Computed values

trigonal Y3NiIn5 [P31m], neutral V_In center (12-fold site), 27-site supercell / HISS / N(E) within ~0.4 eV of EF: 0.310 states/eV per atom